Simulation summary

## cubic Ca3Ir4Ge4 (calcium iridium germanide) (space group I-43m), (211) surface plane, outermost layer Ca (out of CaIrGe), subsurface Ge
r2SCAN results
workfunction: 2.99 eV

## (001)-oriented tetragonal ordered W0.5Mo0.5 surface (space group P4/nmm), outermost layer WMo, subsurface 2 W
r2SCAN results
workfunction: 3.94 eV

## orthorhombic MgRhCuAu intermetallic (space group Pmmm), (111) surface plane, outermost layer MgRhCuAu, subsurface MgRhCuAu
r2SCAN results
workfunction: 4.43 eV

## tetragonal CoGa3 intermetallic (space group P42/mnm), (001) surface plane, outermost layer half a layer of Ga, subsurface Ga
r2SCAN results
workfunction: 4.20 eV

## (110)-oriented tetragonal BaNi2P4 surface, outermost layer half a layer of Ba, subsurface 2 P
r2SCAN results
workfunction: 2.82 eV

## tetragonal ScAu2 intermetallic (space group I4/mmm), (001) surface plane, outermost layer Au, subsurface Sc
r2SCAN results
workfunction: 4.83 eV

## SrPdSb2 (space group Cmcm), (010) surface, ending in Sb over Sr
r2SCAN+rVV10 results
workfunction: 4.40 eV

## Ba2Ir2InSn3 (space group Cm), (001) surface, ending in Sn over BaIr and Sn
r2SCAN results
workfunction: 3.71 eV

## cubic Ba2Ir3O9 (barium iridium oxide) (space group I23), (110) surface plane, outermost layer O, subsurface Ir
r2SCAN results
workfunction: 4.32 eV

## cubic Ti2Ni intermetallic (space group Fd-3m), (110) surface plane, outermost layer Ti3Ni2, subsurface Ti2Ni
r2SCAN results
workfunction: 3.66 eV

## cubic Mn2Co21B6 (manganese cobalt boride) (space group Fm-3m), (110) surface plane, outermost layer Co, subsurface 4 Co
r2SCAN results
workfunction: 4.81 eV

## orthorhombic YCoGe (yttrium cobalt germanide) (space group Pnma), (100) surface plane, outermost layer Y, subsurface Co
r2SCAN results
workfunction: 2.45 eV

## hexagonal LaMgAg intermetallic (space group P-62m), (10-10) surface plane, outermost layer La, subsurface Ag
r2SCAN results
workfunction: 2.85 eV

## tetragonal RuIrPdPt intermetallic (space group P4mm), (100) surface plane, outermost layer IrPt, subsurface RuPd
r2SCAN results
workfunction: 4.91 eV

## WRu3 (space group P63/mmc), (10-11) surface, ending in 2 Ru over WRu
r2SCAN results
workfunction: 4.44 eV

## hexagonal MnPdSi (manganese palladium silicide) (space group P-62m), (20-21) surface plane, outermost layer Pd, subsurface MnSi
r2SCAN results
workfunction: 4.56 eV

## (0001)-oriented MgZn2-type TiZn2 surface, outermost layer 3 Zn, subsurface Ti
r2SCAN results
workfunction: 4.69 eV

## hexagonal ZrPt3Al2 intermetallic (space group P63/mmc), (10-14) surface plane, outermost layer Al, subsurface Pt
r2SCAN results
workfunction: 4.41 eV

## Ba2MnIr3O12 (space group R-3m), (0001) surface, ending in Ba over 3 O
r2SCAN results
workfunction: 4.73 eV

## (001)-oriented γ-Nb4N3 surface (space group I4/mmm), outermost layer Nb, subsurface 2 N
r2SCAN results
workfunction: 2.90 eV

## tetragonal Ti2CoPd intermetallic (space group P4/mmm), (100) surface plane, outermost layer half a layer of Ti, subsurface CoPd
r2SCAN results
workfunction: 3.42 eV

## TaSn2 (space group Fddd), (001) surface, ending in half a plane of Sn over Sn
r2SCAN results
workfunction: 4.35 eV

## (211)-oriented cubic ordered W0.875Mo0.125 surface (space group Im-3m), outermost layer W3Mo, subsurface 4 W
r2SCAN results
workfunction: 4.24 eV

## orthorhombic Sr5Rh14B10 (strontium rhodium boride) (space group Fmmm), (001) surface plane, outermost layer Sr, subsurface 2 B
r2SCAN results
workfunction: 1.93 eV